First-principles data

Formula; Space group; Case; Functional; Remark; Result
bare Ag(111); -; ordered monolayer of the sulfonic acid C4H10O3S (R-SO3H → RSO3* + ½ H2, R = butyl), 3.97 molecules per nm², 2 per cell; optB88-vdW on rev-vdW-DF2 geometries; not checked against measurements; SAM formation energy per molecule vs the unfunctionalized surface and gas-phase precursor (negative if exothermic) -1.38 eV
Pd2Al3; P-3m1, #164; freestanding nanowire (growth direction [2-1-10], diameter 0.98 nm), 20-atom Al12Pd8 repeat unit, axial transport at 300 K, atomic-sphere projection; DFT (r2SCAN); -; fraction of the ballistic conductance carried by undercoordinated atoms 79.0 %
H-terminated Ge(100)-(2×1) (one H per dimer atom); -; "etch step (*Ge)Ge(OH)3 + HF(g) → *GeH + GeF(OH)3(g) (HF breaking the last Ge-Ge back bond; once the site has reacted with 2 H2O), simulation box with 1.28 nm² in-plane area"; HSE06-D3(BJ)//r2SCAN+rVV10; "not checked against measurements; may include the relief of strain in an etched pit"; "ΔE (separated reactants → separated products) 0.14 eV; energy change on forming the adsorbed products from the separated reactants -0.34 eV; desorption energy of the gas-phase product 0.48 eV"
BN; F-43m, #216; (1 1 1)-oriented surface, 18.8 Å slab cleaved between layers 1.56 Å apart to expose B and N on opposite faces, positions optimized in the 1×1 cell, boron lying 1.99 Å below the highest atom of the boron face; DFT (r2SCAN); "may depend on the slab's thickness; the slab has begun to turn into another phase"; "outward displacement from the ideal bulk position 0.00 angstrom; in-plane shift Δr∥ from the bulk lattice site 0.00 angstrom; net Bader charge 2.23 e; shortest B-N interatomic distance 1.556 angstrom; atomic moment μat 0.03 Bohr magnetons"
a-InZnO (In:Zn = 2:1); -; "O atom (bonded to 3 In; 2.91 Å from the defect) at interstitial H (charge -1; as H on metal; nearest metals Zn at 1.7 Å, In at 1.9 Å, In at 2.7 Å, In at 3.1 Å and In at 3.2 Å)"; HSE06 on r2SCAN geometries; "such values missed their lab check; a learned potential made the glass; usually not the lowest form at this charge"; ¹⁷O QCC (C_Q) 4.52 MHz
hydroxylated α-Al2O3(0001), with 15.3 bridging OH per nm²; -; "band of the symmetric Al-O stretch of OH bonded to two Al and Hf (mixed with the symmetric Hf-O stretch of OH bonded to Hf; one mode per cell) at the reacting site before the step O-H* + O-Hf(OH)3* → (O)2Hf(OH)2* + H2O (earlier: HfCl4 binds at O-H and loses Cl as HCl, then H2O replaces the grafted group's Cl with OH, releasing HCl (three times)), 1.4 nm² cell"; DFT (PBEsol); -; average length of the stretching bonds 1.890 angstrom
C adatom on Mo(321) precovered with 18.9 O atoms per nm²; -; slab area 1.11 × 10⁻¹⁴ cm² per cell; r2SCAN+rVV10//rev-vdW-DF2; "the same calculation in rev-vdW-DF2 missed its lab check on clean surfaces; the surface itself rearranges; the layer rearranges into a higher form than its reference, and a lower one may exist; the layer has a lower arrangement that the search missed; may include a further rebuilding of the surface"; "formation energy referenced to gas-phase CH4 and H2 1.17 eV; adsorption energy difference from the bare surface (positive if weaker) 0.08 eV"
the reaction IrCl3* → IrCl2* + Cl* on Ir(111) precovered with 4.8 C2H5 per nm²; -; 1.03 nm² cell; RPBE//rev-vdW-DF2; the layer rearranges into a higher form than its reference, and a lower one may exist; "activation energy (Ea) relative to the adsorbed reactant state 0.47 eV; transition-state energy relative to the gas-phase reactant -0.79 eV; difference in gas-referenced transition-state energy between the covered and clean surfaces (covered − clean) 1.83 eV"
Mo-O bond breaking by H3PO4(aq) in MoO3 modeled as a MoO2(OH)-OMoO2OH cluster; -; microsolvated by 3 extra waters, 1 mol/L etchant, metal binds the entering ligand first; ωB97M-V/SMD//B3LYP-D4; "this method missed its lab check; the change with temperature is unreliable; the metal has fewer neighbors than in many solids, so may react far more easily than its film; the metal may hold too few waters; ωB97M-V's barriers on metals are below measured ones; forms with a further bridge, which can be much lower, were left out"; "ΔG‡(80 °C, largest rise from reactants or any earlier minimum) 35.8 kJ mol⁻¹; base-10 logarithm of the per-bond Eyring rate in s⁻¹ at 80 °C and an etchant concentration of 1 mol L⁻¹ 7.6; ΔG‡(160 °C, largest rise from reactants or any earlier minimum) 53.5 kJ mol⁻¹; base-10 logarithm of the per-bond Eyring rate in s⁻¹ at 160 °C and an etchant concentration of 1 mol L⁻¹ 6.5"
4H-SiC; -; Sc_Si–O_C pair, 4H polytype, charge 0, spin 1/2, on the hexagonal site of C and the quasi-cubic site of Si, about C1 symmetry, nucleus: Si with 4 C at 1.87 to 1.89 Å, 2.93 Å from the atom with the most spin; r2SCAN on HSE06 geometries; the isotropic part lacks core polarization; "²⁹Si Fermi contact term -35.5 MHz; b(²⁹Si) (A∥ = a + 2b) -3.08 MHz"
wurtzite ZnO; P63mc; Ag on Zn's site next to S on O's site, charge 0, spin 1/2, about C3v symmetry, nucleus: Zn with 4 O at 1.97 to 2.02 Å, 4.69 Å from the atom with the most spin; r2SCAN on HSE06 geometries; -; "CQ(⁶⁷Zn) 6.73 MHz; Voronoi spin population of the atom 0.005 electrons"
rhombohedral BaTiO3; R3m, #160; Pt_Ba defect, each chemical potential set to the energy per atom of the pure element; r2SCAN with HSE06 band edges; not checked against measurements; "defect formation energy with EF halfway between the VBM and CBM 8.14 eV; favored charge state for the Fermi level at the gap center 0.00 e"
cubic Y2O3; Ia-3; Ru migration by the interstitial mechanism, path: the lowest for long-range travel, charge +2; DFT (r2SCAN); "a change of spin could lower the barrier; the supercell may bias an open shell's anisotropy; a doubtful electronic state; not checked against measurements"; "migration barrier at a hydrostatic volumetric strain of -1.5% 3.091 eV; migration barrier at a hydrostatic volumetric strain of +1.5% 3.015 eV; diffusion barrier with -2% equibiaxial strain applied in the (001) plane (most favourable orientation) 2.810 eV; diffusion barrier with +2% equibiaxial strain applied in the (001) plane (most favourable orientation) 2.638 eV; activation energy for migration in the most favorable orientation, uniaxially stressed along [110] to -1% strain 2.979 eV; activation energy for migration in the most favorable orientation, uniaxially stressed along [110] to +1% strain 2.918 eV"
a-SiO2 slab carrying 1.4 free OH per nm² of surface; -; etch step (*O)3SiF + HF(g) + H2O(g) → (*O)2SiF2 + *OH + H2O(g) (HF breaking the Si-O back bond, with H2O as the proton's relay), reacting Si: initial d(Si-F) = 1.58 Å, d(Si-O) = 1.63, 1.63, 1.65 Å, 1.65 Å bond broken, 1.45 nm² supercell; r2SCAN+rVV10; "one patch of a glass that a learned potential made; one site of one small amorphous model; other bonds change too; the surface is metastable, as it has a lower form"; "vacuum-referenced energy of the slab's highest occupied state after reaction and desorption of any volatile product -7.83 eV; slab LUMO energy vs. vacuum after reaction, with any gas-phase product removed -1.99 eV; shift in the out-of-plane dipole per cell relative to the pre-step surface (positive toward vacuum, after reaction and loss of any volatile product) -0.03 e Å"
acid hydrolysis of the Si–F bond in Si(OH)3-F by aqueous H3O⁺; -; etchant 1 mol dm⁻³, 1 additional explicit solvent water, associative mechanism; PBE0-D3(BJ)/SMD//B3LYP-D4; "this method missed its lab check; with so few waters the barrier may be far off"; "ΔG‡(25 °C, largest rise from reactants or any earlier minimum) 115.3 kJ mol⁻¹; base-10 logarithm of the per-bond Eyring rate in s⁻¹ at 25 °C and an etchant concentration of 1 mol L⁻¹ -7.4"
the gas-phase ligand exchange Co(tmeda)Cl2 + AlH(CH3)2 → CoH(tmeda)Cl + Al(CH3)2Cl; -; tmeda: tetramethylethylenediamine; ωB97X-D3(BJ); -; "298 K reaction entropy at 1 bar 10.9 J/(mol K); ΣZPE(products) − ΣZPE(reactants) -1.0 kJ mol⁻¹"
bare MgO(100) modified by 2:1 F-for-O replacement (2.8/nm²); -; recoil ejection of F from the surface, F atom 2.01 Å below the topmost atom, with 4 F-Mg bonds to the surface, 17.41 eV recoil along the outward surface normal, 1.41 nm² cell, 0 K, single trajectory; r2SCAN molecular dynamics; -; "strongest attractive force pulling the fluorine atom back towards the surface 7.65 eV/Å; fluorine height increase Δh at peak force 1.25 angstrom; emission angle with respect to the normal at the moment the fluorine escapes the surface 42 °; parallel kinetic energy E∥ of F on clearing the surface 2.52 eV; kinetic energy of the substrate when F clears the surface 2.07 eV; largest displacement of any substrate atom when the fluorine atom breaks free of the surface 1.06 angstrom"
monoclinic ZrO2; P21/c; F on O's site next to Ga on Zr's site, in its lowest form at each charge; hybrid DFT (HSE06); not checked against measurements; "relaxation volume of the defect with charge 0 -1.2 Å3; formation energy sensitivity to equibiaxial tensile strain in the (001) plane for the defect with charge 0, ∂E_form/∂ε 84 meV/%; ∂E_form/∂ε for [100] uniaxial loading with free lateral relaxation, tensile strain positive, charge 0 7 meV/%"
Ru(CH2CHCHCH2)(CO)3 adsorbed on Ru(0001) with an H precoverage of 10.1 nm⁻²; -; slab area 1.59 × 10⁻¹⁴ cm² per cell; optB88-vdW//rev-vdW-DF2; "the same calculation in rev-vdW-DF2 missed its lab check on clean surfaces; a ligand is bound by another atom than usual; the search may have missed a lower arrangement of the layer"; "binding energy to the surface (negative if bound) -3.27 eV; adsorption energy difference from the bare surface (positive if weaker) 0.74 eV"
RhSi; Pnma, #62; Mg in solid solution, element-rich limits at μi = μi(pure element) or where a vacancy formation energy reaches zero, other compounds neglected; optB86b-vdW on r2SCAN geometries; the same calculation in r2SCAN missed its lab check; "activation energy for Si-vacancy-mediated diffusion at equilibrium under Rh-rich conditions, referenced to the most stable site 2.24 eV; activation energy for Si-vacancy-mediated diffusion at equilibrium under Si-rich conditions, referenced to the most stable site 4.86 eV"
O interstitial near the amorphous HfO2/amorphous InGaZn4O7 interface; -; distance to interface 1 = 2.4 Å, in a-HfO2, local coordination 3 Hf + 1 O at q = +2, 4 Hf at q = -2; DFT (r2SCAN); "one site in one model; shallow levels aren't counted; includes a wider rearrangement of the stack; the defect moves or rebonds away from this site"; "equilibrium charge state for EF = E_VBM of a-InGaZn4O7 2 e; stable charge state at the CBM of amorphous InGaZn4O7 -2 e"
α-GaN; -; v_N–As_N pair, spin magnetic moments of 1 and 0 μB in charge states 0 and -1, respectively; DFT (r2SCAN); such energies were too low in their lab check; "vertical photoionization energy for electron emission from charge state -1 0.77 eV; vertical emission energy for radiative capture of a hole by the defect in charge state -1 1.59 eV"
a-GaZnO (Ga:Zn = 1:1); -; "O atom (bonded to 2 Ga and 1 Zn; 3.21 Å from the defect) at interstitial H (charge -1; as a hydroxyl; nearest metals Ga at 2.4 Å, Ga at 2.6 Å, Zn at 2.7 Å, Ga at 2.8 Å and Ga at 2.8 Å)"; HSE06 on r2SCAN geometries; "such values missed their lab check; a learned potential made the glass; metals trap two of the electrons"; ¹⁷O QCC (C_Q) 6.00 MHz
bare (111)-oriented aluminum surface; -; "N atom (in C6H18N3Sn; bonded to 2 C and Sn) of reacted Sn(NMe2)4 (split into C6H18N3Sn (on Al) and C2H6N (on Al)), at a coverage of 0.91/nm²"; r2SCAN on r2SCAN+rVV10 geometries; other products may be lower; Bader atomic charge q(N) in the electronic ground state -1.28 e